Calculations on Tc_Zr in m-zirconia (charge -1, spin 1, about C1 symmetry, nucleus: Zr with 7 O at 2.06 to 2.28 Å, 3.34 Å from the atom with the most spin) with r²SCAN on HSE06 geometries (remark: not checked against measurements) yield a quadrupole coupling eQVzz/h of ⁹¹Zr of -27.4 MHz.

Calculations on Mn on Hf's site in HfZrO4 (space group Pc) (polar orthorhombic phase, Hf and Zr in alternate (001) planes, charge -2, spin 5/2, about C1 symmetry, nucleus: Zr with 7 O at 2.06 to 2.26 Å, 3.43 Å from the atom with the most spin) with PBEsol on HSE06 geometries (remark: not checked against measurements) yield a quadrupole coupling eQVzz/h of ⁹¹Zr of -16.5 MHz.

Calculations on a nearest-neighbor N_O–Y_Zr pair in zircon-type ZrSiO4 (charge 0, spin 1, about Cs symmetry, nucleus: Zr with 7 O at 2.06 to 2.30 Å and 1 N at 2.26 Å, 2.26 Å from the atom with the most spin) with HSE yield a quadrupole coupling eQVzz/h of ⁹¹Zr of -15.9 MHz, a field-gradient asymmetry η of 0.80, a net spin on the atom (in its Voronoi cell) of -0.018 electrons, a net s spin on the atom (in its PAW sphere) of -0.004 electrons, a net p spin on the atom (in its PAW sphere) of -0.001 electrons and a net d spin on the atom (in its PAW sphere) of -0.015 electrons.

With r²SCAN on HSE06 geometries, we obtain for a nearest-neighbor C_N–Zr_Al pair in wurtzite aluminum nitride (space group P6_3mc, #186) (charge +1, spin 1/2, about C3v symmetry, nucleus: Zr with 3 N at 2.04 Å and 1 C at 2.10 Å, part of the defect, 2.1 Å from the atom with the most spin) a quadrupole coupling eQVzz/h of ⁹¹Zr of -43.0 MHz and a net spin on the atom (in its Voronoi cell) of 0.137 electrons.

Calculations on a nearest-neighbor Y_Hf–Zr_Hf pair in monoclinic hafnium oxide (charge +1, spin 1, about C1 symmetry, nucleus: Zr with 7 O at 2.00 to 2.27 Å, part of the defect, 3.65 Å from the atom with the most spin) with HSE (remark: the sign means little, as η is near 1) yield a quadrupole coupling eQVzz/h of ⁹¹Zr of -27.6 MHz and a field-gradient asymmetry η of 0.97.

Calculations on Zr on Si's site next to Zr on Si's site in alpha-quartz SiO2 (space group P3221) (charge +1, spin 1/2, about C1 symmetry, nucleus: Zr with 6 O at 1.90 to 2.83 Å, part of the defect, 2.17 Å from the atom with the most spin) with HSE yield a quadrupole coupling eQVzz/h of ⁹¹Zr of -62.9 MHz, a field-gradient asymmetry η of 0.52, a net spin on the atom (in its Voronoi cell) of -0.021 electrons, a net s spin on the atom (in its PAW sphere) of -0.004 electrons, a net p spin on the atom (in its PAW sphere) of -0.001 electrons and a net d spin on the atom (in its PAW sphere) of -0.016 electrons.